Computed values

Calculations on the etch step (*Ge)2(*GeH)GeH + HCl(g) → (*Ge)2(*GeH)GeCl + H2(g) (HCl replacing H) on H-Ge(100) surface (2×1, 1 H on each dimer atom) (simulation cell of 1.28 nm²) with transition-state theory on rev-vdW-DF2//r2SCAN+rVV10 (remark: r2SCAN+rVV10 missed its lab check on barriers) yield a log base 10 of the number of barrier crossings per second per open site from the gas at 25 °C and 1 Torr of -10.0, a log base 10 of the number of barrier crossings per second per open site from the gas at 250 °C and 1 Torr of -4.0, a log base 10 of the number of barrier crossings per second per open site from the gas at 600 °C and 1 Torr of -0.7, a log base 10 of the per-second reaction rate constant of the adsorbed species at 25 °C of -4.0 and a log base 10 of the per-second reaction rate constant of the adsorbed species at 250 °C of 3.2.
Calculations on the etch step (*O)2SiF2 + COF2(g) → (*O)SiF3 + *OCOF (COF2 breaking the Si-O back bond; once the site has reacted with 1 HF) on low-cristobalite SiO<sub>2</sub>(101) carrying 4.9 single silanol (≡Si–OH) sites per nm² (simulation cell of 1.63 nm²) with transition-state theory on RPBE//r2SCAN+rVV10 (remark: r2SCAN+rVV10 missed its lab check on barriers) yield a log base 10 of the number of barrier crossings per second per open site from the gas at 25 °C and 1 Torr of -38.1, a log base 10 of the number of barrier crossings per second per open site from the gas at 250 °C and 1 Torr of -21.6 and a log base 10 of the number of barrier crossings per second per open site from the gas at 600 °C and 1 Torr of -12.6.
Calculations on the reaction GaCH3(g) + H* → GaH(CH3)* (insertion in a surface bond) at a surface Si atom on 2×1-reconstructed silicon (001) surface passivated with hydrogen (in-plane supercell area of 2.36 nm²) with transition-state theory on HSE06-D3(BJ)//r2SCAN+rVV10 (remark: not checked against measurements) yield a decadic logarithm of the rate of passage over the barrier (s⁻¹ per empty site) starting from gas at 1 Torr and 400 °C of 1.0, a decadic logarithm of the rate of passage over the barrier (s⁻¹ per empty site) starting from gas at 1 Torr and 600 °C of 1.3, a decadic logarithm of the rate of passage over the barrier (s⁻¹ per empty site) starting from gas at 1 Torr and 800 °C of 1.6, a decadic logarithm of the rate of passage over the barrier (s⁻¹ per empty site) starting from gas at 1 Torr and 1000 °C of 1.8, a base-10 log of the elementary-step rate constant, in s⁻¹, from the adsorbed initial state at 400 °C of 5.1 and a base-10 log of the elementary-step rate constant, in s⁻¹, from the adsorbed initial state at 600 °C of 6.6.
Calculations on the reaction GaCl3(g) + H* → GaCl2* + HCl(g) (exchange with a surface group; the two bonds swap partners) at a surface Ge atom next to Si on Si(001)-2x1:H (A = 2.36 nm² per surface cell) with transition-state theory on rev-vdW-DF2//r2SCAN+rVV10 (remark: not checked against measurements) yield a decadic logarithm of the rate per available site in 1/s, from the gas phase over the barrier, at 1 Torr and 400 °C of -0.7, a decadic logarithm of the rate per available site in 1/s, from the gas phase over the barrier, at 1 Torr and 600 °C of 0.1, a decadic logarithm of the rate per available site in 1/s, from the gas phase over the barrier, at 1 Torr and 800 °C of 0.6, a decadic logarithm of the rate per available site in 1/s, from the gas phase over the barrier, at 1 Torr and 1000 °C of 1.0, a log10[k(400 °C)/s⁻¹], starting from the adsorbed state of 5.9 and a log10[k(600 °C)/s⁻¹], starting from the adsorbed state of 7.6.
With transition-state theory on r2SCAN+rVV10, we obtain for the reaction SiH2Cl2(g) → SiH2Cl* + Cl* (dissociative adsorption) at the two atoms of one dimer (bare Si and bare Si) on otherwise hydrogen-terminated silicon (001)-(2×1) with one carbon atom just below the adsorption site (A = 2.36 nm² per surface cell) (remark: this method missed its lab check on barriers) a decadic logarithm of the rate per available site in 1/s, from the gas phase over the barrier, at 1 Torr and 400 °C of 3.4, a decadic logarithm of the rate per available site in 1/s, from the gas phase over the barrier, at 1 Torr and 600 °C of 2.9, a decadic logarithm of the rate per available site in 1/s, from the gas phase over the barrier, at 1 Torr and 800 °C of 2.7, a decadic logarithm of the rate per available site in 1/s, from the gas phase over the barrier, at 1 Torr and 1000 °C of 2.6, a log10[k(400 °C)/s⁻¹], starting from the adsorbed state of 11.5 and a log10[k(600 °C)/s⁻¹], starting from the adsorbed state of 11.6.
With transition-state theory on RPBE//r2SCAN+rVV10, we obtain for the etch step (*N)2SiF2 + COF2(g) → (*N)SiF3 + *N(COF) (COF2 breaking the Si-N back bond; once the site has reacted with 1 HF; the site also has a dative bond to *NH2) on β-Si3N4(0001) with 6.0 NH2 and 6.0 NH per nm² (1.50 nm² cell) (remark: r2SCAN+rVV10 missed its lab check on barriers) a log base 10 of the number of barrier crossings per second per open site from the gas at 25 °C and 1 Torr of -32.5, a log base 10 of the number of barrier crossings per second per open site from the gas at 250 °C and 1 Torr of -18.6 and a log base 10 of the number of barrier crossings per second per open site from the gas at 600 °C and 1 Torr of -11.0.
With transition-state theory on rev-vdW-DF2//r2SCAN+rVV10, we obtain for the reaction O-Hf(NEtMe)3* + H2O → O-Hf(NEtMe)2(OH)* + HNEtMe (co-reactant's ligand exchange; following O-H* + Hf(NEtMe)4 → O-Hf(NEtMe)3* + HNEtMe; the grafted Hf is bonded to two O of the surface) on hydroxylated monoclinic ZrO<sub>2</sub>(-111) with 4.5 bridging OH/nm² (A = 1.33 nm² per surface cell) (remark: r2SCAN+rVV10 missed its lab check on barriers; a higher saddle may lie on the way; the barrier may be largely the molecule's release from another site) a decadic logarithm of the rate per available site in 1/s, from the gas phase over the barrier, at 1 Torr and 300 °C of 2.4, a decadic logarithm of the rate per available site in 1/s, from the gas phase over the barrier, at 1 Torr and 400 °C of 2.3, a log10[k(100 °C)/s⁻¹], starting from the adsorbed state of -0.3, a log10[k(200 °C)/s⁻¹], starting from the adsorbed state of 2.5, a log10[k(300 °C)/s⁻¹], starting from the adsorbed state of 4.3 and a log10[k(400 °C)/s⁻¹], starting from the adsorbed state of 5.6.